Simulation summary

compound	space group	system	method	IP [eV]
Pd3P2S8	P-3m1	sheet, 2 layers	LDA	6.28
beta-Ga2O3	C2/m	(100) surface plane, 17.9 Å slab	LDA	7.32